Calculated properties

Calculations on the etch step *Rh + *Br → RhBr(g) (the Rh is an adatom, and takes Br from the terrace) on Br-covered Rh(111) (1.0 Br atoms per nm² on the terrace) (periodic surface cell, 0.99 nm² in area) with r²SCAN+rVV10 (remark: r2SCAN+rVV10's magnetism here may be an artefact) yield a Bader charge on the reacting Br atom in the transition state of -0.35 e. Calculations on gaseous YOF (name: fluorooxoyttrium) with ωB97M-V//ωB97X-D3(BJ) yield an oxygen 2p content of the orbital vacated by vertical electron removal of 82 %, an yttrium 4d content of the orbital vacated by vertical electron removal of 5 %, a contribution from outside the free atoms' occupied shells to the orbital emptied by vertical ionisation of 6 % and a r_rms (ionized orbital, vertical ionization) of 1.2 Å. With transition-state theory on r²SCAN+rVV10, we obtain for the reaction O-H* + Si3H8 → O-SiH(SiH3)2* + H2 on methylated amorphous SiO2 with 2.8 Si-CH3/nm² and 1.4 OH/nm² (model of SiOCH) (surface cell area 1.45 nm², p = 10 Pa) (remark: not checked against measurements; one patch of a glass that a learned potential made; the slab may have a lower form) a base-10 logarithm of the Arrhenius A factor for release of the gaseous product from the surface, in s⁻¹, at 250 °C of 12.5 and a log10 of the rate coefficient for desorption of the gaseous product in s⁻¹ at 250 °C of 12.9. With DD-PBE0, we obtain for O_i in low-density a-InGaZnO4 (ρ = 5.24 g/cm³) (peroxo site (q = 0 geometry), O(1)–In 2.18/2.21 Å, O(2)–Ga 1.96 Å, O(2)–In 2.22 Å, E_F = E_CBM, vs. ½O2) (remark: a learned potential made the glass; not checked against measurements, and a related check on crystals missed; a single hole may be bound too weakly; one site in one model; a lower form of another sort isn't counted) a formation energy of the defect in the -1 charge state of -0.62 eV. Calculations on the gas-phase dissociative electron attachment e⁻ + GeMe2(NH2)2 → GeMe2(NH2)⁻ + NH2 with PBE0-D3(BJ)//ωB97X-D3(BJ) (remark: not checked against measurements) yield a reaction threshold energy from thermochemistry at 0 K of 2.49 eV. Calculations on Re at the Σ19 (116)[1-10] symmetric tilt grain boundary in bcc Mo (one solute atom per 0.61 nm²) with r²SCAN (remark: this method missed its lab check) yield a segregation energy at the preferred site with respect to the substitutional position in bulk Mo (negative = exothermic) of -0.51 eV. With LDA, we obtain for HfO2:Mg (Pca2₁, 3.12% cation-site substitution, 1.56% of O sites vacant for charge balance) ((111) thin film under +1% epitaxial strain, equal biaxial, one Hf31MgO63 SQS supercell, single-domain, Cartesian 1 along the longest lattice vector of the polar cell, 3 along +P with fluorite as the zero of polarization) (remark: not checked against measurements) a C44 of 86 GPa, a C55 of 84 GPa and a C66 of 124 GPa. Calculations on a Ga atom (bonded to 5 O; 3.59 Å from the defect) at an O vacancy holding one H (charge -1; as H on metal; the missing O was bonded to 1 In and 2 Ga; nearest metals Ga at 1.6 Å, Ga at 2.2 Å, In at 2.5 Å, Ga at 2.7 Å and Ga at 3.5 Å) in amorphous In-Ga-Zn-O (In:Ga:Zn = 2:3:1) with LAK on r²SCAN geometries (remark: such values missed their lab check; a learned potential made the glass; it may ionize in a larger cell; metals trap two of the electrons, and in HSE06 such forms are almost never as stable as charge +1) yield a ⁷¹Ga C_Q of -21.1 MHz. With r²SCAN, we obtain for diffusion of the interstitial O in bulk θ-CuAl2 (remark: not checked against measurements) a migration barrier E_m of 1.36 eV. With optB88-vdW//r²SCAN+rVV10, we obtain for the reaction O-H* + SiPh(OMe)3 → O-SiPh(OMe)2* + MeOH (SiPh(OMe)3 = trimethoxy(phenyl)silane) on amorphous Al2O3 with 7.2 OH per 100 Å² of surface (2.22 nm² of surface per supercell) (remark: not checked against measurements; one patch of a glass that a learned potential made; the slab has a lower form) an adsorbed-product state energy with respect to the isolated reactants of -1.76 eV, a reaction energy between isolated reactants and isolated products of -0.91 eV and an E_des of the gaseous product of 0.85 eV. With HSE06 on r²SCAN geometries, we obtain for a Ga atom (bonded to 5 O at 1.92 to 2.10 Å) in amorphous In-Ga oxide (In:Ga = 3:1) (defect-free, quenched sample 4) (remark: such values missed their lab check; a learned potential made the glass) a ⁷¹Ga C_Q of 12.2 MHz. With r²SCAN+rVV10, we obtain for HfO2, tetragonal, S.G. P42/nmc (in-plane lattice fixed to the polar phase's (011) plane at +2% biaxial strain, most stable orientation of this phase) (remark: not checked against measurements; the tetragonal cell is distorted, and is tetragonal only on average) a tr(ε_∞)/3 of 4.68. Calculations on the gas-phase dissociative electron attachment e⁻ + Hdmae → dmae⁻ + H (parent molecule: 2-dimethylaminoethanol, dmae: 2-dimethylaminoethoxyl radical) with r²SCAN-D4//ωB97X-D3(BJ) (remark: not checked against measurements) yield a reaction threshold energy from thermochemistry at 0 K of 2.50 eV. Calculations on Ta in place of one Ti atom 1.3 Å below the Al-terminated γ-TiAl(110) surface (indices of the four-atom cell) with BEEF-vdW on rescaled rev-vdW-DF2 geometries (remark: the same calculation in rev-vdW-DF2 missed its lab check on pure metals) yield an E_f(Ta_Ti) with respect to solid Ta and Ti of 0.38 eV and an impurity segregation energy, E(this site) − E(same site type 4.2 Å deep) of 0.07 eV. With HSE06, we obtain for a S atom occupying an O lattice site in rutile germanium oxide in P4_2/mnm an emission FWHM at room temperature for electron capture in charge state +1 of 0.65 eV. With PBE0-D3(BJ)//ωB97X-D3(BJ), we obtain for gaseous GeF3Br (name: bromotrifluorogermane) (remark: not checked against measurements) an ionization energy (adiabatic) of 11.68 eV, a vertical electron affinity of 0.55 eV, an EA_ad of 1.92 eV and a vertical electron detachment energy of the anion of 3.69 eV. Calculations on the gas-phase dissociation Sn(iPr)(NMe2)⁺ → Sn(NMe2)⁺ + iPr with ωB97M-V//ωB97X-D3(BJ) (remark: not checked against measurements) yield a dissociation energy at 0 K of 1.14 eV. With ωB97M-V/SMD//B3LYP-D4 with no outer waters, we obtain for aqueous [Sb(OH)4]⁻ (seesaw, singlet) an energy of the highest occupied molecular orbital of -8.727 eV, an ε_LUMO (orbital may be diffuse) of 1.057 eV, a gas-to-solution transfer energy (continuum solvent model) of -292.5 kJ mol⁻¹ and an electric dipole moment μ (centre-of-mass origin) of 5.67 D. With PBEsol ΔSCF on HSE06 geometries, we obtain for an N atom (bonded to 1 H at 1.01 Å and 2 Si at 1.71 to 1.75 Å; 5.1 Å from the defect's centre; 2.9 Å into the amorphous Si3N4 from the interface) at an N vacancy (charge 0; spin moment 1 μB; 5.8 Å into the amorphous Si3N4 from the interface) in a stack of SiO2 on Si3N4 (remark: atoms' shifts narrowly missed their lab check; one small model of the interface; atoms move off their sites) a N 1s initial-state shift referenced to the same atom without the defect of 0.15 eV and a final-state (screening) contribution to the N 1s binding energy shift relative to the same atom in the defect-free structure of -0.05 eV. Calculations on an isolated system of one neutral lithium atom and one neutral lead atom (lowest-lying state found, rV(r)/(Z_1Z_2) in atomic units) with scalar-relativistic r²SCAN (remark: not checked against measurements; lacks spin-orbit coupling, which matters here) yield an interatomic screening function at 0.7 Å separation of 0.0311, an interatomic screening function at 0.8 Å separation of 0.0226, an interatomic screening function at 0.9 Å separation of 0.0163, an interatomic screening function at 1 Å separation of 0.0119, an interatomic screening function at 1.1 Å separation of 0.00872 and an interatomic screening function at 1.2 Å separation of 0.00646. Calculations on the I1 stacking fault on (0001) in GaN in P63mc (with 2×10²⁰ free holes per cm³) with PBEsol on r²SCAN geometries (remark: not checked against measurements) yield a fault energy per unit area of 20.3 mJ/m². Calculations on Co(CO)3(NO) on the 2×1 Si(100) surface, each dimer half OH- and half H-terminated, with the OH ends all on one side of the row (molecular adsorbate, areal density 0.85 nm⁻²) with r²SCAN+rVV10 (remark: not checked against measurements; at best metastable, as a reacted form is lower in r2SCAN+rVV10) yield an adsorbate binding energy E_b (more negative = stronger binding) of -0.40 eV. Calculations on Si(nPr)Cl3 adsorbed on bare α-MoO3(010) (molecular adsorbate, areal density 0.77 nm⁻²) with HSE06-D3//r²SCAN+rVV10 (remark: not checked against measurements) yield an adsorbate binding energy E_b (more negative = stronger binding) of -0.52 eV. With r²SCAN, we obtain for Cu in Fm-3m (in tension along [221], other stresses relaxed) a strain perpendicular to both the pulling direction and [1-10] at 1% axial extension of -0.7 %, a strain perpendicular to both the pulling direction and [1-10] at 2.5% axial extension of -1.7 %, a strain perpendicular to both the pulling direction and [1-10] at 5% axial extension of -3.7 %, a strain perpendicular to both the pulling direction and [1-10] at 6.2% axial extension of -5.0 %, a strain perpendicular to both the pulling direction and [1-10] at 7.5% axial extension of -6.5 % and a strain perpendicular to both the pulling direction and [1-10] at 10% axial extension of -11.0 %. With ωB97M-V//ωB97X-D3(BJ), we obtain for gaseous Co(EtCp) (name: (ethylcyclopentadienyl)cobalt) a ground state multiplicity M of 3. With LAK on r²SCAN geometries, we obtain for a Zn atom (neighbours O at 1.90, 2.01, 2.02 and 2.05 Å; nearest metal In at 2.97 Å; 4.91 Å from the defect) at an O vacancy (charge +1; the missing O was bonded to 1 In and 3 Zn; nearest metals In at 1.7 Å, Zn at 2.2 Å, Zn at 2.4 Å, Zn at 2.9 Å and Zn at 3.3 Å) in amorphous In-Zn oxide (In:Zn = 1:1) (remark: not checked against measurements; a learned potential made the glass; it may ionize in a larger cell; the isotropic part lacks core polarization; this form is never the stable one in HSE06) an isotropic ⁶⁷Zn hyperfine coupling constant of 9.2 MHz, a ⁶⁷Zn HFC tensor principal value of least magnitude of 8.3 MHz, a zinc-67 principal hyperfine parameter A of intermediate magnitude of 8.7 MHz and a principal ⁶⁷Zn hyperfine coupling constant of largest magnitude of 10.6 MHz. Calculations on the gas-phase dissociation SbHF2⁻ → SbF2⁻ + H with ωB97M-V//ωB97X-D3(BJ) (remark: not checked against measurements) yield a dissociation energy at 0 K of 2.37 eV. Calculations on the aqueous conversion of [Ce(H3SiO4)(H2O)7]³⁺ (square antiprismatic, singlet, ligand bound by 1 O, protonated at O ×3) to [Ce(H3SiO4)(H2O)6]³⁺ (capped octahedral, singlet, ligand bound by 1 O, protonated at O ×3) (balanced by liquid water; ligand, in any protonation state: silicate) with r²SCAN-D4/SMD//B3LYP-D4 with no outer waters (remark: not checked against measurements) yield a Gibbs energy change under standard-state conditions at 25 °C of 16.9 kJ mol⁻¹. With optB88-vdW//r²SCAN+rVV10, we obtain for the reaction Mo(CO)6 → Mo(CO)5* + CO* at a full inhibitor layer of ethanethiol (bound by EtSH → C2H5S* + ½ H2; 6.1 per nm²) on clean (110) surface of tungsten (1.48 nm² of surface per supercell) (remark: not checked against measurements; the inhibitors move aside, over an unknown barrier) a transition-state level, with the zero of energy at the separated reactants of 2.25 eV, an E_a from the adsorbed state of 2.70 eV, an E_TS(inhibited) − E_TS(uninhibited), each at its best site of 6.75 eV and an adsorbed-product state energy with respect to the isolated reactants of 0.16 eV. With ωB97M-V//ωB97X-D3(BJ), we obtain for the gas-phase dissociation PMe2(NCO)⁻ (in loosely held pieces) → PMe2⁻ + NCO (remark: not checked against measurements; the ion is at best metastable; a dipole-bound anion wouldn't show in this basis) a dissociation energy at 0 K of 3.29 eV. Calculations on SiH3* dissociation to SiH2* + H* at the (0001) surface of ruthenium with rev-vdW-DF2 yield a transition-state Si–H bond length for the bond being broken of 2.24 Å, a TS imaginary mode frequency with a frozen slab (absolute value) of 264 1/cm and a transition-state net Bader charge of the adsorbate of 0.27 e. With LAK on r²SCAN geometries, we obtain for SnO2 (P42/mnm) with a substitutional chlorine concentration of 1.7×10²¹ cm⁻³ (3.12% of the oxygen positions) (periodic dopants (q = 0, site sym. mm2), undoped r2SCAN cell, w/o SOC) (remark: not checked against measurements) a calculated E_g (undoped host) of 2.191 eV.